formula	case	method	remark	binding energy (positive if bound) relative to interstitial H 4.7 Å into the monoclinic HfO2 (Fermi level at the CBM of monoclinic HfO2) [eV]
near-interface V_O–H defect in the m-HfO2(001)/a-SiO2 stack	defect depth 2.5 Å from interface 1, host m-HfO2	r2SCAN meta-GGA	one site in one model; includes a wider rearrangement of the stack; not checked against measurements	0.82